We ran r²SCANh on Zn12Mg3SiSe16 (space group I-4m2, #119) and found that its volume is 23.8 Å³/atom.